Computed values

* distorted, bare (100) slab of cubic TaN, surface Ta atom (bonded to 5 N, and to F of the adsorbate; 0.5 Å below the adsorbate-free surface's top heavy atom; one of 2 alike) beside reacted CF4 (split into CF2 (on Ta) and 2 × F (on Ta)), coverage 0.65 per nm²: PBEsol ΔSCF on r2SCAN+rVV10 geometries (remark: its lab check passed, but had no case like this; the thin slab distorts; the surface is metastable, as it has a lower form; the slab is probably too thin, so it may be 0.4 eV off; its calibration, in a metal, may not carry over; other products may be lower) tantalum 4f7/2 electron binding energy below the Fermi level after calibration against a single experimental peak 24.12 eV